## Sr2LiNTe (P4/mmm, No. 123)
SevenNet-l3i5 (machine-learned potential) results
elastic constant C44: 32.53 GPa
Poisson's ratio (Hill average): 0.246
longitudinal speed of sound in a polycrystal: 4.411 km/s
transverse speed of sound in a polycrystal: 2.562 km/s
elastic Debye temperature: 292.3 K